Calculated properties

m-ZrO₂, Cl incorporated on the O sublattice (ClO), charge +2, spin 1/2, on the O site with 3 Zr at a mean 2.09 Å, about C1 symmetry, nucleus: Zr with 6 O at 2.03 to 2.20 Å and 1 Cl at 2.48 Å, 4.2 Å from the atom with the most spin | DD-PBE0 on HSE06 geometries (remark: this charge is never the stable one; the isotropic part is numerically unsure by about 3 MHz; the isotropic part lacks core polarization) | isotropic ⁹¹Zr hyperfine coupling a 2.19 MHz